Q: What does r2SCAN+rVV10 with HSE06 band edges give for the orthorhombic Bi2O2S(021)/trigonal La2O3(0001) heterojunction, coincidence cell 2?
A: The valence band offset of Bi2O2S with respect to La2O3 is 1.38 eV and the conduction band offset of Bi2O2S with respect to La2O3 is -2.56 eV.

Task: estimate the r2SCAN+rVV10 with HSE06 band edges result for the tetragonal Sr4P2O(001)/cubic InSb(110) heterojunction.
Answer: valence band offset of Sr4P2O with respect to InSb -0.525 eV